DFT results

According to r²SCAN+rVV10, In3Te2Se [I4/mmm, tetragonal] has an unscreened free-electron (Drude) plasma energy of 6.13 eV, a lowest unscreened intraband plasma energy over electric-field directions of 5.98 eV, a lowest plasmon energy of 1.72 eV, an energy width of the transparent range above the plasmon of 0.06 eV, a solar-weighted absorptance of an optically thick sample of 39 % and a light transmittance τ_v of a 10 nm layer of 44 %.
According to r²SCAN, Al3Hf3C5 [P63/mmc, hexagonal] has an unscreened free-electron (Drude) plasma energy of 3.64 eV, a lowest unscreened intraband plasma energy over electric-field directions of 0.55 eV, a lowest plasmon energy of 1.20 eV, a threshold photon energy ħω_ib for interband absorption of 1.41 eV, an energy width of the transparent range above the plasmon of 0.21 eV and a solar-weighted absorptance of an optically thick sample of 59 %.